According to r²SCAN+rVV10, C5H5NCl2 in P21/m has a bulk modulus B$_0$ of 15 GPa.